DFT results

| Compound | Space group | System | Functional | Remark | Result |
|---|---|---|---|---|---|
| As_Se in free-standing monolayer 1T-PtSe2 | - | - | hybrid DFT (HSE06) | a hybrid suits the metal reservoir poorly; a lower bound, as the guest's own compounds aren't counted; not checked against measurements | formation energy of the neutral defect (Pt-rich, As from solid As) 0.27 eV; formation energy of the neutral defect (Se-rich, As from solid As) 1.05 eV |
| a-InGaZnO4 | - | Zn atom (neighbours O at 1.90, 1.97 and 2.03 Å; H at 1.78 Å; nearest metal Zn at 3.01 Å; 1.78 Å from the defect) at an O vacancy holding two H (charge +2; as one H on metal and a hydroxyl; the missing O was bonded to 3 In and 1 Zn; nearest metals In at 1.8 Å, Zn at 2.0 Å, In at 2.4 Å, In at 2.6 Å and Ga at 3.5 Å) | r2SCAN ΔSCF | not checked against measurements; a learned potential made the glass; includes a lasting rearrangement of the glass; without the cell's charged background, about 0.2 eV higher per unit of positive charge | Zn 2p XPS binding energy shift vs. the mean over Zn atoms in the defect-free film 1.30 eV |
| amorphous In-Ga-Zn oxide (In:Ga:Zn = 1:1:4) | - | In atom (with a share of the trapped electrons; neighbours O at 2.17, 2.20, 2.23, 2.27 and 2.57 Å; nearest metal Ga at 2.82 Å; 1.77 Å from the defect) at an O vacancy (charge 0; the missing O was bonded to 1 In, 1 Ga and 1 Zn; nearest metals Ga at 1.4 Å, In at 1.8 Å, Zn at 2.5 Å, In at 3.5 Å and In at 3.5 Å) | HSE06 on r2SCAN geometries | such values missed their lab check, which had only other elements; a learned potential made the glass | C_Q(¹¹⁵In) -115 MHz; η_Q 0.79 |
| H2O/2OH defect from one additional water molecule in amorphous In-Ga-Zn-O (cation composition 2:3:1) | - | at a site beside a void where it rests at charge 0 as two hydroxyls, with O bonded to Ga at 1.93 Å, In at 2.21 Å, and O bonded to Zn at 2.04 Å, In at 2.19 Å, Fermi level at the conduction band minimum, against water vapour | HSE06 (relaxed in HSE06) | a learned potential made the glass; not checked against measurements, and a related check on crystals missed; without dispersion; one site in one model | ΔE_f (charge 0) -1.57 eV |
| 4H-SiC | - | Bi_{Si} defect, at the 2b Wyckoff position with 4 C nearest neighbours, average distance 1.89 Å | r2SCAN with HSE06 band edges | a lower state may be missing; a further charge may be stable; this method missed its lab check | upper limit of the stable charge-state range 1 e |
| gas-phase reaction HfCp2Cl2 + HOSiH2OSiH2OH → Hf(OSiH2OSiH2OH)CpCl2 + CpH | - | second reactant: a molecular model of a pair of neighbouring silanols; surface modeled: silica | PW6B95-D3(BJ)//ωB97X-D3(BJ) | not checked against measurements | enthalpy of reaction at 298 K -24.7 kJ mol⁻¹ |
| germanium-alloyed rutile TiO2 containing 1 Ge in place of Ti per 8 formula units | - | (110)-oriented film under 0% biaxial strain, space group C2/m, axes of the ideal rutile cell with a ≤ b, single domain, 0 K, constant strain | DFT (LDA) | the same calculation in r2SCAN+rVV10 missed its lab check; for one orientation of the dopants; seems to include a switch that may be irreversible; undoped rutile TiO2 comes out much too soft | effective out-of-plane k value over ±1 MV/cm 197; P_ind normal to the film (E = 1 MV/cm) 17.35 μC cm⁻²; energy-storage density W at 1 MV/cm normal to the film 6.81 J/cm³ |
| Cl_i in a-In-Ga-Zn-O (In:Ga:Zn = 3:1:1) | - | at a site where it relaxes in charge state -1 to a chloride ion with Cl–In bond lengths of 2.60, 2.65 and 2.85 Å, Fermi level at the CBM, relative to ½Cl2 | DD-PBE0 | a learned potential made the glass; not checked against measurements; one site in one model | ΔE_f (charge -1) -0.99 eV |
| zinc-blende InAs | F-43m | N on As's site, neutral | r2SCAN + T-matrix and Boltzmann transport | this method missed its lab check; the host's gap nearly or wholly closes in this functional | lattice contribution to the thermal conductivity at 300 K with 1 × 10¹⁷ defects per cm³ 24.2 W m-1 K-1; k_L (300 K, defect conc. 1e18 cm⁻³) 24.1 W m-1 K-1; phonon thermal conductivity at 300 K and a defect density of 1 × 10¹⁹ cm⁻³ 23.2 W m-1 K-1; k_ph (300 K, defect conc. 1e20 cm⁻³) 18.2 W m-1 K-1; lattice thermal conductivity at 300 K for a defect concentration of 1 × 10²¹ cm⁻³ 9.64 W m-1 K-1 |
| gas-phase reaction HfCpCl3 → HfCpCl2 + Cl | - | - | CCSD(T)//PBE0-D3(BJ) | not checked against measurements | reaction enthalpy at 298 K 486.0 kJ mol⁻¹ |
| splitting of a free Sc(SiH3)Cl2 molecule into neutral Sc(SiH3)Cl and Cl fragments | - | - | CCSD(T)//ωB97X-D3(BJ) | not checked against measurements | bond dissociation energy at 0 K 5.42 eV |
| hydroxylated α-Al2O3(0001) with 15.3 bridging OH/nm² | - | reaction O-H* + O-SiH3* → (O)2SiH2* + H2 (later ligand exchange; following O-H* + SiH3(NiPr2) → O-SiH3* + HNiPr2; the grafted Si is bonded to one O of the surface), 1.37 nm² supercell | transition-state theory on rev-vdW-DF2//r2SCAN+rVV10 | r2SCAN+rVV10 missed its lab check on barriers | log10 k (k in s⁻¹) at 100 °C -4.2; log10 k (k in s⁻¹) at 200 °C -0.7; log10 k (k in s⁻¹) at 300 °C 1.5; log10 k (k in s⁻¹) at 400 °C 3.1 |